DFT results

| Formula | Theory | Height h of W above the top atoms of the bare surface [Å] | W displacement from the ideal lattice site [Å] | W–Si nearest-neighbour distance [Å] | W–Mo nearest-neighbour distance [Å] | AIM atomic charge q_W [e] | Maximum relaxation distance of any host atom [Å] |
|---|---|---|---|---|---|---|---|
| W in place of one Si atom in the top plane of the Mo/Si-terminated tetragonal MoSi2(110) surface | rev-vdW-DF2 | 0.13 | 0.13 | 2.57 | 2.64 | 0.24 | 0.15 |